Computed values

oxygen-vacancy–nitrogen complex near the amorphous SiO2/amorphous InGaZnO4 interface (model no. 2) (0.5 Å into the amorphous InGaZnO4 from interface 2) was studied in HISS (remark: one site in one model; shallow levels aren't counted; includes a wider rearrangement of the stack; a more oxidized form may be more stable; a charge that is stable in HSE06 wasn't tried in r2SCAN), where its stable charge with the Fermi level at the VBM of amorphous InGaZnO4 equals 5 e.